Calculated properties

CHA zeolite SiO2 containing 10 –CF2– linkages by PBE perturbation theory for the electronic part and Born charges, with r2SCAN-D4 force constants -> ε(0) 3.28